Simulation summary

crystal & system & theory & remark & result \\
\hline
the reaction Ru(Me-amd)(CO)2* → Ru(Me-amd)(CO)* + CO* on Ru(10-11) & Me-amd: N,N'-dimethylacetamidinate & harmonic transition-state theory on r2SCAN+rVV10//rev-vdW-DF2 & the same calculation in rev-vdW-DF2 missed its lab check on barriers & log10 k$_f$(200 °C) in s⁻¹ 9.3; log10 k$_f$(300 °C) in s⁻¹ 10.0; log10 k$_f$(400 °C) in s⁻¹ 10.5 \\
reaction MoH2(Cp)* → MoH2* + (Cp)* on Mo/N-terminated β-Mo2N(001) & - & harmonic transition-state theory on r2SCAN+rVV10//rev-vdW-DF2 & the same calculation in rev-vdW-DF2 missed its lab check on barriers; no saddle, and the path may rise further & log10 k$_f$(200 °C) in s⁻¹ -1.7; log10 k$_f$(300 °C) in s⁻¹ 0.8; log10 k$_f$(400 °C) in s⁻¹ 2.6; 300 °C reverse rate constant per site at unit coverages, log10(k/s⁻¹) 6.8 \\
Ti(HI)(NH)I(a) → Ti(NH)I(a) + HI(a), TiN(100), N/Ti termination & - & harmonic transition-state theory on r2SCAN+rVV10//rev-vdW-DF2 & the same calculation in rev-vdW-DF2 missed its lab check on barriers & log10 k$_f$(200 °C) in s⁻¹ 10.8; log10 k$_f$(300 °C) in s⁻¹ 11.2; log10 k$_f$(400 °C) in s⁻¹ 11.5; 300 °C reverse rate constant per site at unit coverages, log10(k/s⁻¹) 12.8 \\
decomposition of adsorbed RhO(CH$_2$CHCH$_2$) to adsorbed RhO and adsorbed CH$_2$CHCH$_2$ on the Rh(111) surface & - & harmonic transition-state theory on r2SCAN+rVV10//rev-vdW-DF2 & the same calculation in rev-vdW-DF2 missed its lab check on barriers; the slab's lower magnetic state isn't used & log10 k$_f$(200 °C) in s⁻¹ 5.8; log10 k$_f$(300 °C) in s⁻¹ 7.0; log10 k$_f$(400 °C) in s⁻¹ 7.8; 300 °C reverse rate constant per site at unit coverages, log10(k/s⁻¹) 10.2 \\
CCHC* dissociation into CHC* and C* on Ir(211) & - & harmonic transition-state theory on optB88-vdW//rev-vdW-DF2 & the same calculation in rev-vdW-DF2 missed its lab check on barriers & log10 k$_f$(200 °C) in s⁻¹ 1.2; log10 k$_f$(300 °C) in s⁻¹ 3.3; log10 k$_f$(400 °C) in s⁻¹ 4.8; 300 °C reverse rate constant per site at unit coverages, log10(k/s⁻¹) -0.6 \\
the reaction AlCl2F* → AlCl2* + F* on Al/Co-terminated CoAl(110) & - & harmonic transition-state theory on optB88-vdW//rev-vdW-DF2 & the same calculation in rev-vdW-DF2 missed its lab check on barriers; no saddle was found on the path & log10 k$_f$(200 °C) in s⁻¹ 7.1; log10 k$_f$(300 °C) in s⁻¹ 8.3; log10 k$_f$(400 °C) in s⁻¹ 9.2; 300 °C reverse rate constant per site at unit coverages, log10(k/s⁻¹) 13.1; log10 of the reactive sticking coefficient at 300 °C 0.0 \\
the reaction ScBr* → Sc* + Br* on Al/Sc-terminated Al3Sc(111) & - & harmonic transition-state theory on optB88-vdW//rev-vdW-DF2 & the same calculation in rev-vdW-DF2 missed its lab check on barriers & log10 k$_f$(200 °C) in s⁻¹ 1.7; log10 k$_f$(300 °C) in s⁻¹ 3.5; log10 k$_f$(400 °C) in s⁻¹ 4.9; 300 °C reverse rate constant per site at unit coverages, log10(k/s⁻¹) 11.8 \\
formation of Mo((CH$_3$)$_3$CN)* and CH$_3$C(CH$_2$)(CH$_3$)N* from the adsorbed Mo(CH$_3$C(CH$_2$)(CH$_3$)N)((CH$_3$)$_3$CN) complex on Mo(110) & - & harmonic transition-state theory on rev-vdW-DF2 & this method missed its lab check on barriers; a ligand is bound by another atom than usual; the saddle has no imaginary mode on a rigid slab; the barrier may be too low, as DFT didn't follow the whole path & log10 k$_f$(200 °C) in s⁻¹ 3.9; log10 k$_f$(300 °C) in s⁻¹ 5.5; log10 k$_f$(400 °C) in s⁻¹ 6.7 \\
surface reaction CCHCHO_ads → CCHCO_ads + H_ads on single-crystal Co(0001) & - & harmonic transition-state theory on optB88-vdW//rev-vdW-DF2 & the same calculation in rev-vdW-DF2 missed its lab check on barriers & log10 k$_f$(200 °C) in s⁻¹ 7.4; log10 k$_f$(300 °C) in s⁻¹ 8.3; log10 k$_f$(400 °C) in s⁻¹ 9.0; 300 °C reverse rate constant per site at unit coverages, log10(k/s⁻¹) 8.7 \\
the reaction SiCl3N(C(CH3)(NCH(CH3)2))(CH(CH3)2)* → SiCl2N(C(CH3)(NCH(CH3)2))(CH(CH3)2)* + Cl* on Co/Si-terminated CoSi(100) & - & harmonic transition-state theory on r2SCAN+rVV10//rev-vdW-DF2 & the same calculation in rev-vdW-DF2 missed its lab check on barriers; a lower, chelated state may have been missed; the slab's lower magnetic state isn't used & log10 k$_f$(200 °C) in s⁻¹ 6.6; log10 k$_f$(300 °C) in s⁻¹ 7.7; log10 k$_f$(400 °C) in s⁻¹ 8.4 \\
surface reaction OOH_ads → O$_2$_ads + H_ads on single-crystal W(110) & - & harmonic transition-state theory on r2SCAN+rVV10//rev-vdW-DF2 & the same calculation in rev-vdW-DF2 missed its lab check on barriers; only an estimate, as no saddle converged & log10 k$_f$(200 °C) in s⁻¹ 11.2; log10 k$_f$(300 °C) in s⁻¹ 11.5; log10 k$_f$(400 °C) in s⁻¹ 11.7 \\
reaction Al(N(CH3)2)3* + TiCpCl3* → Al(N(CH3)2)3Cl* + TiCpCl2* on Al-terminated Al3Ti(110) & - & harmonic transition-state theory on RPBE//rev-vdW-DF2 & - & log10 of the forward rate coefficient in s⁻¹ per surface site at 200 °C, for unit coverages of the reactants -8.8; log10 of the forward rate coefficient in s⁻¹ per surface site at 300 °C, for unit coverages of the reactants -5.3; log10 of the forward rate coefficient in s⁻¹ per surface site at 400 °C, for unit coverages of the reactants -2.9; 300 °C reverse rate constant per site at unit coverages, log10(k/s⁻¹) -3.4 \\